Computed values

compound & functional & remark & E$_{ad}$ at the lower side of the step edge (isolated-atom reference, negative = stable) [eV] \\
\hline
single cobalt adatom at an A-type step, with its square microfacet, on Cu(111) & r2SCAN+rVV10 & this method missed its lab check on metal adatoms & -3.911 \\